Calculated properties

crystal & functional & remark & shortest Ag–Ag interatomic distance [angstrom] \\
\hline
Σ67 (337)[1-10] symmetric tilt grain boundary in fcc Ag & r2SCAN & a lower structure may exist; may depend on the cell's size & 2.72 \\